Calculated properties

spinel MgV2O4 was studied in r2SCAN+rVV10, where its E_form equals -2.80 eV per atom. Within r2SCAN+rVV10, Ge2Si2BiAs5 [P-3m1] is found to have an E_form of -0.01 eV per atom.